We ran RPBE on rescaled r2SCAN geometries on an O_i center in hexagonal Hf [P6_3/mmc] (H2O and H2 partial pressures of 1 bar each, compound formation neglected) (remark: the same calculation in r2SCAN missed its lab check on heats of solution; beyond the dilute limit, so only a formal value) and found that its log₁₀ ceq (dissolved O atoms per host atom, T = 100 °C) is 35.7, its log₁₀ ceq (dissolved O atoms per host atom, T = 400 °C) is 18.9 and its log₁₀ ceq (dissolved O atoms per host atom, T = 800 °C) is 11.3. We ran PBEsol on rescaled r2SCAN geometries on an O_i center in hexagonal WC [P-6m2] (1 bar O2 atmosphere, in the absence of compound formation) (remark: not checked against measurements) and found that its log₁₀ ceq (dissolved O atoms per host atom, T = 100 °C) is -34.4, its log₁₀ ceq (dissolved O atoms per host atom, T = 400 °C) is -21.5 and its log₁₀ ceq (dissolved O atoms per host atom, T = 800 °C) is -15.5. When interstitial O in Nb [Im-3m] (under 1 bar each of H2O and H2, if no compound forms) is calculated with PBEsol on rescaled r2SCAN geometries (remark: the same calculation in r2SCAN missed its lab check on heats of solution; beyond the dilute limit, so only a formal value), the log₁₀ ceq (dissolved O atoms per host atom, T = 100 °C) is 19.5, the log₁₀ ceq (dissolved O atoms per host atom, T = 400 °C) is 10.1 and the log₁₀ ceq (dissolved O atoms per host atom, T = 800 °C) is 5.9. When O trapped at a vacancy in Zr [P63/mmc] (vacancies in equilibrium, under 1 bar each of H2O and H2, if no compound forms) is calculated with r2SCAN+rVV10 on rescaled r2SCAN geometries (remark: not checked against measurements; a site further from the vacancy may bind it more; beyond the dilute limit, so only a formal value), the log₁₀ ceq (dissolved O atoms per host atom, T = 100 °C) is 18.4, the log₁₀ ceq (dissolved O atoms per host atom, T = 400 °C) is 9.7 and the log₁₀ ceq (dissolved O atoms per host atom, T = 800 °C) is 5.8. We ran r2SCAN+rVV10 on rescaled r2SCAN geometries on O trapped at a vacancy in cubic Ta [Im-3m] (equilibrated vacancies, P_H2O = P_H2 = 1 bar, provided no compound phase forms) (remark: not checked against measurements) and found that its log₁₀ ceq (dissolved O atoms per host atom, T = 100 °C) is -5.4, its log₁₀ ceq (dissolved O atoms per host atom, T = 400 °C) is -3.6 and its log₁₀ ceq (dissolved O atoms per host atom, T = 800 °C) is -2.6. We ran PBEsol on rescaled r2SCAN geometries on O trapped at a vacancy in Ti [P63/mmc] (vacancies in equilibrium, under 1 bar each of H2O and H2, if no compound forms) (remark: not checked against measurements; a site further from the vacancy may bind it more; beyond the dilute limit, so only a formal value) and found that its log₁₀ ceq (dissolved O atoms per host atom, T = 100 °C) is 13.8, its log₁₀ ceq (dissolved O atoms per host atom, T = 400 °C) is 7.1 and its log₁₀ ceq (dissolved O atoms per host atom, T = 800 °C) is 4.1. We ran RPBE on rescaled r2SCAN geometries on interstitial O in TiSi2 [Fddd] (under 1 bar of O2, if no compound forms) (remark: not checked against measurements; beyond the dilute limit, so only a formal value) and found that its log₁₀ ceq (dissolved O atoms per host atom, T = 100 °C) is 2.1 and its log₁₀ ceq (dissolved O atoms per host atom, T = 400 °C) is -0.8. When an O_i center in cubic IrAl [Pm-3m] (H2O and H2 partial pressures of 1 bar each, compound formation neglected) is calculated with PBEsol on rescaled r2SCAN geometries (remark: not checked against measurements; the real crystal is probably full of vacancies, unlike this ideal one), the log₁₀ ceq (dissolved O atoms per host atom, T = 100 °C) is -46.3, the log₁₀ ceq (dissolved O atoms per host atom, T = 400 °C) is -26.4 and the log₁₀ ceq (dissolved O atoms per host atom, T = 800 °C) is -17.0. We ran r2SCAN+rVV10 on rescaled r2SCAN geometries on an O_i center in cubic AuAl2 [Fm-3m] (H2O and H2 partial pressures of 1 bar each, compound formation neglected) (remark: not checked against measurements) and found that its log₁₀ ceq (dissolved O atoms per host atom, T = 100 °C) is -6.3, its log₁₀ ceq (dissolved O atoms per host atom, T = 400 °C) is -3.9 and its log₁₀ ceq (dissolved O atoms per host atom, T = 800 °C) is -2.7. When interstitial O in TiB2 [P6/mmm] (under 1 bar each of H2O and H2, if no compound forms) is calculated with PBEsol on rescaled r2SCAN geometries (remark: not checked against measurements), the log₁₀ ceq (dissolved O atoms per host atom, T = 100 °C) is -67.9, the log₁₀ ceq (dissolved O atoms per host atom, T = 400 °C) is -38.7 and the log₁₀ ceq (dissolved O atoms per host atom, T = 800 °C) is -25.1. When an O_i center in cubic Co [Fm-3m] (ferromagnetic, p(O2) = 1 bar, assuming no compound formation) is calculated with r2SCAN on rescaled RPBE geometries (remark: the same calculation in RPBE missed its lab check on heats of solution; this functional tends to overestimate metals' moments; beyond the dilute limit, so only a formal value), the log₁₀ ceq (dissolved O atoms per host atom, T = 100 °C) is -0.8. When an O_i center in hexagonal Ti2AlC [P6_3/mmc] (1 bar O2 atmosphere, in the absence of compound formation) is calculated with r2SCAN+rVV10 on rescaled r2SCAN geometries (remark: not checked against measurements; beyond the dilute limit, so only a formal value), the log₁₀ ceq (dissolved O atoms per host atom, T = 100 °C) is 50.9, the log₁₀ ceq (dissolved O atoms per host atom, T = 400 °C) is 25.9 and the log₁₀ ceq (dissolved O atoms per host atom, T = 800 °C) is 14.4. When an O_i center in cubic Cu [Fm-3m] (H2O and H2 partial pressures of 1 bar each, compound formation neglected) is calculated with PBEsol on rescaled r2SCAN geometries (remark: the same calculation in r2SCAN missed its lab check on heats of solution), the log₁₀ ceq (dissolved O atoms per host atom, T = 100 °C) is -38.5, the log₁₀ ceq (dissolved O atoms per host atom, T = 400 °C) is -22.2 and the log₁₀ ceq (dissolved O atoms per host atom, T = 800 °C) is -14.5. We ran RPBE on rescaled r2SCAN geometries on interstitial O in Ir [Fm-3m] (under 1 bar of O2, if no compound forms) (remark: the same calculation in r2SCAN missed its lab check on heats of solution) and found that its log₁₀ ceq (dissolved O atoms per host atom, T = 100 °C) is -40.4, its log₁₀ ceq (dissolved O atoms per host atom, T = 400 °C) is -24.5 and its log₁₀ ceq (dissolved O atoms per host atom, T = 800 °C) is -17.1. When an O_i center in cubic Pt [Fm-3m] (H2O and H2 partial pressures of 1 bar each, compound formation neglected) is calculated with PBEsol on rescaled r2SCAN geometries (remark: the same calculation in r2SCAN missed its lab check on heats of solution; run without spin, though r2SCAN would give the crystal moments), the log₁₀ ceq (dissolved O atoms per host atom, T = 100 °C) is -57.7, the log₁₀ ceq (dissolved O atoms per host atom, T = 400 °C) is -32.9 and the log₁₀ ceq (dissolved O atoms per host atom, T = 800 °C) is -21.2. We ran PBEsol on rescaled r2SCAN geometries on interstitial O in NiAl [Pm-3m] (under 1 bar of O2, if no compound forms) (remark: not checked against measurements; beyond the dilute limit, so only a formal value) and found that its log₁₀ ceq (dissolved O atoms per host atom, T = 100 °C) is 4.4, its log₁₀ ceq (dissolved O atoms per host atom, T = 400 °C) is 0.9 and its log₁₀ ceq (dissolved O atoms per host atom, T = 800 °C) is -0.5.